DFT results

B20 CoSi(001) / TaN(111) / B20 CoSi(001) junction, with 7 atomic planes of N-terminated rock-salt TaN, listed from the bottom up, matched at 5:12:5 surface cells, strained by up to 2.7%, each crystal's close-packed rows turned from the last one's by 7° then 7°
functional: PBEsol + Landauer transport
remark: the same calculation in r2SCAN missed its lab check on sharp joins of pure metals; an idealized interface; a layer is distorted or partly rebuilt; sensitive to the cell, as the crystal has few channels; its magnetic state is unsure
RA product: 76.4 fΩ m²
mean probability of electron backscattering at the interface: 85.7 %
Landauer conductance divided by cross-sectional area: 0.01122 ×10¹⁵ S/m²

the Σ37 (43-70) twin boundary in WC-type TaN
functional: PBEsol + Landauer transport
remark: the same calculation in r2SCAN missed its lab check on pure metals' clean boundaries; sensitive to the cell, as the crystal has few channels
RA product: 125 fΩ m²
mean probability of electron backscattering at the interface: 85.0 %
Landauer conductance divided by cross-sectional area: 0.006782 ×10¹⁵ S/m²